compound & symmetry & system & observed & theory & remark & result \\
\hline
IrO2 & Pa-3 & Cd substituting for Ir, 6.25% Cd & - & GGA-PBEsol & - & density of states within about 0.4 eV of the Fermi level 0.596 states/eV per atom \\
CrGeMn2N & I4/mcm, No. 140 & - & - & r²SCAN & doubtful & elastic constant C11 235.8 GPa; elastic constant C12 18.72 GPa; elastic constant C13 27.92 GPa; elastic constant C33 193.9 GPa; elastic constant C44 -16.69 GPa \\
Mo2Se8TaW & Imm2, No. 44 & vanadium on the Mo site, on 1 of 4 sublattice sites & - & r²SCAN+D3(BJ) & doubtful: the cells may differ in a second way, such as a distortion that only some of them made, so their differences needn't come from the stated change & density of states within about 0.4 eV of the Fermi level 0.387 states/eV per atom \\
chalcopyrite-type Sb2SnZn & - & - & band gap = 0.4 eV (chalcopyrite) & HSE03 & - & theoretical widest gap near the Fermi level 0.356 eV; theoretical gap between filled and empty levels 0.356 eV \\
Al2Ru & I4/mmm, No. 139 & vanadium on the Al site, on 1 of 18 sublattice sites & - & PBEsol+SOC & doubtful: the moment doesn't fit the electron count, so bands are partly filled on this k-mesh & theoretical gap between filled and empty levels 0.000 eV \\
CaPd2GaGe & P4/nmm & - & - & HSE & - & density of states within about 0.2 eV of the Fermi level 0.438 states/eV per atom \\
Al4Se2SiSn & I-4, No. 82 & - & - & WC & - & theoretical band gap 0.89 eV \\
PdHgRh2O6 & Cmmm & N substituting for O (2-fold site), 1 in 18 & - & r²SCAN & - & substitution energy 2.65 eV \\
(001)-oriented FePdSb4 surface & P21/c, No. 14 & 12.8 Å thick film & - & LDA & - & work function 4.32 eV \\
Au5Ca4Si3 & Cm, No. 8 & - & - & mBEEF & doubtful: the average over energy may be far from the value at the Fermi level itself, and can even change the other way & density of states within about 0.4 eV of the Fermi level 0.316 states/eV per atom \\
(101)-oriented Rh5Zn surface & P4/mmm, No. 123 & 13.1 Å thick film & - & EV93 & - & theoretical band gap 0.00 eV \\
Hg4S3Te & Pmn21, No. 31 & - & - & HSE12 & - & theoretical band gap 0.54 eV \\
Cd2ZnTe3 & C2 & (100) surface, 20.2 Å film & - & r²SCAN & - & electron affinity 3.89 eV \\
AlAs4BGa2 & P-42m, No. 111 & neutral B_As, 64 atoms per supercell, pure elements as reference & - & r²SCAN+SOC & doubtful: it includes the strain energy of another functional's geometry & formation energy 2.78 eV \\
(101)-oriented BaIn5Y4 surface & P4/mmm, No. 123 & 11.1 Å thick film & - & HSE & - & theoretical band gap 0.00 eV \\
TiMnRh2 & P4/mmm & (110) surface, 4.3 Å film & - & r²SCAN & doubtful: it includes the strain energy of another functional's geometry & surface energy 1.99 J/m² \\
double perovskite AlNbO6Sr2 & - & Cr_Al, on 1 of 4 sublattice sites & - & GW (G₀W₀@r²SCAN) & - & theoretical widest gap near the Fermi level 3.372 eV; theoretical gap between filled and empty levels 3.372 eV \\
BPSi2 & I-42d, No. 122 & Ga_B, on 1 of 10 sublattice sites & - & PBEsol+D3(BJ) & doubtful: it includes the strain energy of another functional's geometry & substitution energy 1.34 eV \\
CaZn3Ge2 & C2/m & (100) surface, 21.5 Å film & - & r²SCAN+rVV10 & - & work function 4.25 eV \\
Ag4Te3SeS2 & Cm & - & - & GGA-PBEsol & - & density of states within about 0.4 eV of the Fermi level 0.382 states/eV per atom; energy of mixing from Ag2Te2S and Ag2Se2S in the C2/m structure -1.394 meV/atom \\
Ni3Rh & Pmmn, No. 59 & - & - & r²SCAN+rVV10 & - & density of states within about 0.2 eV of the Fermi level 1.206 states/eV per atom; spin polarisation near the Fermi level -73.83 %; largest spin moment on one atom 0.982 μB \\
(101)-oriented Ga4ScTa2 surface & I4/mmm, No. 139 & 12.6 Å thick film & - & r²SCAN & - & theoretical band gap 0.00 eV \\
MgSnZr6 & P-6m2, No. 187 & - & - & LDA & - & density of states within about 0.4 eV of the Fermi level 0.954 states/eV per atom \\
(100)-oriented AsGa4InSb4 surface & Imm2, No. 44 & 6.5 Å thick film & - & GGA-PBEsol & - & ionization energy 4.73 eV \\